Calculated properties

| Formula | System | Theory | Remark | Result |
|---|---|---|---|---|
| bare Ru(0001) | NH3 adsorbed on a full inhibitor layer of aniline (bound by aniline → C6H6N* + ½ H2; 1.9 per nm²), 1.57 nm² cell, gas at 10 Pa | transition-state theory on optB88-vdW//r2SCAN+rVV10 | r2SCAN+rVV10 missed its lab check on layers' densities and losses | log10 of the equilibrium fractional coverage by the intact molecule, ignoring reactions (250 °C) -5.2 |
| a-HfO2 with an OH site density of 6.7 sites/nm² | MoCl5 adsorbed on a full inhibitor layer of 3-hexyne (bound by hexyne + H* → C6H11*; 2.5 per nm²), 10 Pa gas pressure, 1.19 nm² cell | transition-state theory on rev-vdW-DF2//r2SCAN+rVV10 | not checked against measurements; one patch of a glass that a learned potential made; the adsorbed precursor is ionized, so this holds only at about one per cell; with estimated vibrations | log10 of the equilibrium fractional coverage by the intact molecule, ignoring reactions (400 °C) -8.4 |
| native oxide of molybdenum, modeled as amorphous MoO3 with 4.1 OH per nm² | ethanol adsorbed, 10 Pa gas pressure, 1.46 nm² cell | transition-state theory on optB88-vdW//r2SCAN+rVV10 | not checked against measurements; one patch of a glass that a learned potential made | log10 of the equilibrium fractional coverage by the intact molecule, ignoring reactions (250 °C) -2.0 |
| hydroxylated monoclinic ZrO2(-111) with 4.5 bridging OH nm⁻² | MoO2Br2 adsorbed, 10 Pa gas pressure, 1.33 nm² cell | transition-state theory on r2SCAN+rVV10 | not checked against measurements; includes a rearrangement of the surface; the adsorbed molecule has a nearly broken bond | log10 of the equilibrium fractional coverage by the intact molecule, ignoring reactions (250 °C) 0.0 |
| a-Al2O3 with an OH site density of 7.2 sites/nm² | MoOCl4 adsorbed on a full inhibitor layer of butylphosphonic acid (bound by BuPO3H2 + OH* → PC4H10O3* + H2O; 5.4 per nm²), less one molecule per cell,, 10 Pa gas pressure, 1.11 nm² cell | transition-state theory on HSE06-D3(BJ)//r2SCAN+rVV10 | not checked against measurements; one patch of a glass that a learned potential made; the reference layer relaxed to a lower form; the slab has a lower form; with estimated vibrations | log10 of the equilibrium fractional coverage by the intact molecule, ignoring reactions (400 °C) -5.8 |
| (111)-oriented TiN terminated by a full monolayer of fluorine instead of the next plane of nitrogen | (dimethylamino)trimethylsilane adsorbed, 10 Pa gas pressure, 0.93 nm² cell | transition-state theory on optB88-vdW//r2SCAN+rVV10 | not checked against measurements | log10 of the equilibrium fractional coverage by the intact molecule, ignoring reactions (250 °C) -7.2 |
| Cu(111) (clean surface) | bis(ethylcyclopentadienyl)ruthenium adsorbed on a full inhibitor layer of ethanethiol (bound by EtSH → C2H5S* + ½ H2; 6.1 per nm²), 10 Pa gas pressure, 1.48 nm² cell | transition-state theory on r2SCAN+rVV10 | not checked against measurements; with estimated vibrations | log10 of the equilibrium fractional coverage by the intact molecule, ignoring reactions (250 °C) -10.5 |
| Mo(110) (clean surface) | trimethylgallium adsorbed on a full inhibitor layer of butanethiol (bound by BuSH → C4H9S* + ½ H2; 5.9 per nm²), less one molecule per cell,, 10 Pa gas pressure, 1.54 nm² cell | transition-state theory on optB88-vdW//r2SCAN+rVV10 | not checked against measurements; with estimated vibrations | log10 of the equilibrium fractional coverage by the intact molecule, ignoring reactions (250 °C) -7.6 |
| AlN(0001) with θ(NH2) = 0.75 and θ(NH3) = 0.25 per top-layer Al atom | (ethylcyclopentadienyl)(pyrrolyl)ruthenium adsorbed, 10 Pa gas pressure, 1.00 nm² cell | transition-state theory on r2SCAN+rVV10 | not checked against measurements; the polar slab has an unscreened field | log10 of the equilibrium fractional coverage by the intact molecule, ignoring reactions (250 °C) -6.9 |
| Si0.5Ge0.5(100)-(2×1), with one H on each dimer atom | tricarbonyl(trimethylenemethane)ruthenium adsorbed, 1.22 nm² cell, gas at 10 Pa | transition-state theory on HSE06-D3(BJ)//r2SCAN+rVV10 | not checked against measurements; one random arrangement of the alloy | log10 of the equilibrium fractional coverage by the intact molecule, ignoring reactions (250 °C) -8.5 |
| a-SiO2 with an OH site density of 4.1 sites/nm² | isopropoxodimethylaluminium adsorbed on a full inhibitor layer of (dimethylamino)trimethylsilane (bound by SiMe3(NMe2) + H* → SiC3H9* + C2H7N; 2.8 per nm²), 10 Pa gas pressure, 1.45 nm² cell | transition-state theory on r2SCAN+rVV10 | not checked against measurements; one patch of a glass that a learned potential made; the slab has a lower form; with estimated vibrations | log10 of the equilibrium fractional coverage by the intact molecule, ignoring reactions (250 °C) -7.9 |
| a-Ta2O5 with an OH site density of 4.7 sites/nm² | MoO2Cl2 adsorbed on a full inhibitor layer of trimethoxy(propyl)silane (bound by Si(nPr)(OMe)3 + H* → SiC5H13O2* + CH4O; 1.6 per nm²), less one molecule per cell,, 10 Pa gas pressure, 1.27 nm² cell | transition-state theory on HSE06-D3(BJ)//r2SCAN+rVV10 | not checked against measurements; one patch of a glass that a learned potential made; the slab has a lower form; with estimated vibrations | log10 of the equilibrium fractional coverage by the intact molecule, ignoring reactions (400 °C) -4.0 |
| W(110) (clean surface) | MoO2Cl2 adsorbed on a full inhibitor layer of butylphosphonic acid (bound by BuPO3H2 → PC4H10O3* + ½ H2; 5.4 per nm²), less one molecule per cell,, 10 Pa gas pressure, 1.48 nm² cell | transition-state theory on optB88-vdW//r2SCAN+rVV10 | not checked against measurements; it binds more strongly between the inhibitors; the adsorbed precursor is ionized, so this holds only at about one per cell; the reference layer relaxed to a lower form; with estimated vibrations | log10 of the equilibrium fractional coverage by the intact molecule, ignoring reactions (400 °C) -2.5 |
| a-Si3N4 slab terminated by NH2 (4.3 nm⁻²) and NH (4.3 nm⁻²) | HfCl4 adsorbed on a full inhibitor layer of methanesulfonic acid (bound by MeSO3H + NH2* → CH3SO3* + NH3; 3.4 per nm²), less one molecule per cell,, 10 Pa gas pressure, 1.16 nm² cell | transition-state theory on HSE06-D3(BJ)//r2SCAN+rVV10 | not checked against measurements; a better pose may have been missed; one patch of a glass that a learned potential made; the slab has a lower form; with estimated vibrations | log10 of the equilibrium fractional coverage by the intact molecule, ignoring reactions (250 °C) -0.8 |
| OH-covered Cu2O(100) (5.6 bridging OH per nm²), a model for native Cu oxide | MoCl5 adsorbed on a full inhibitor layer of bis(dimethylamino)dimethylsilane (bound by SiMe2(NMe2)2 + H* → SiC4H12N* + C2H7N; 1.4 per nm²), less one molecule per cell,, 10 Pa gas pressure, 1.43 nm² cell | transition-state theory on optB88-vdW//r2SCAN+rVV10 | not checked against measurements; with estimated vibrations | log10 of the equilibrium fractional coverage by the intact molecule, ignoring reactions (400 °C) 0.0 |
| amorphous TiO2 with 4.1 OH per nm², carrying the product of O-H* + MoCl5 → O-MoCl4* + HCl | H2 adsorbed, 1.46 nm² cell, gas at 10 Pa | transition-state theory on r2SCAN+rVV10 | not checked against measurements; one patch of a glass that a learned potential made | log10 of the equilibrium fractional coverage by the intact molecule, ignoring reactions (250 °C) -7.8 |
| Ge(100)-2×1:H, with a single H on every dimer atom | GeH4 adsorbed, 10 Pa gas pressure, 1.28 nm² cell | transition-state theory on rev-vdW-DF2//r2SCAN+rVV10 | not checked against measurements | log10 of the equilibrium fractional coverage by the intact molecule, ignoring reactions (250 °C) -8.8 |
| a-InGaZnO4 with an OH site density of 6.9 sites/nm² | MoO2Cl2 adsorbed on a full inhibitor layer of aniline (bound by aniline + OH* → C6H6N* + H2O; 4.3 per nm²), less one molecule per cell,, 10 Pa gas pressure, 1.16 nm² cell | transition-state theory on optB88-vdW//r2SCAN+rVV10 | not checked against measurements; one patch of a glass that a learned potential made; the slab has a lower form; with estimated vibrations | log10 of the equilibrium fractional coverage by the intact molecule, ignoring reactions (400 °C) -5.6 |